Crystal  Space group  Case  Theory  off-center displacement of W [Å]
zinc-blende GaAs  F-43m  W on Ga's site, neutral, 1 unpaired electron  r²SCAN  0.00